Crystal	Space group	System	Theory	Remark	Result
4H-SiC	-	Mo_Si center, 4H polytype, charge +1, spin 1/2, on the quasi-cubic site of Si, about Cs symmetry, nucleus: C with 3 Si at 1.88 to 1.91 Å and 1 Mo at 1.98 Å, 1.98 Å from the atom with the most spin, mean of 2 alike	r2SCAN on HSE06 geometries	-	net spin on the atom (in its Voronoi cell) 0.019 electrons
HfO2	Pca21	Mg_Hf–N_O pair, charge +2, spin 1/2, on the O site with 3 Hf at a mean 2.10 Å, about C1 symmetry, nucleus: Hf with 7 O at 2.08 to 2.28 Å, 3.02 Å from the atom with the most spin	HSE06	the electron may be partly the host's own	net spin on the atom (in its Voronoi cell) 0.010 electrons; net s spin on the atom (in its PAW sphere) 0.001 electrons; net p spin on the atom (in its PAW sphere) 0.002 electrons; net d spin on the atom (in its PAW sphere) 0.007 electrons
Si-I	-	substitutional Au atom complexed with vanadium in an interstitial position, charge -1, spin 3/2, about C3v symmetry, nucleus: Si with 4 Si at 2.35 to 2.36 Å, 6.09 Å from the atom with the most spin, mean of 6 alike	r2SCAN on HSE06 geometries	sensitive to the k-mesh	net spin on the atom (in its Voronoi cell) -0.008 electrons
ordered Hf0.5Zr0.5O2	Pc	Al_Zr–F_O pair, polar orthorhombic phase, Hf and Zr in alternate (001) planes, charge -1, spin 1/2, on the O site with 1 Hf and 2 Zr at a mean 2.11 Å, about C1 symmetry, nucleus: F with 1 Al at 1.93 Å, 1 Hf at 2.42 Å and 1 Zr at 2.47 Å, part of the defect, 2.47 Å from the atom with the most spin	PBEsol on HSE06 geometries	-	net spin on the atom (in its Voronoi cell) 0.046 electrons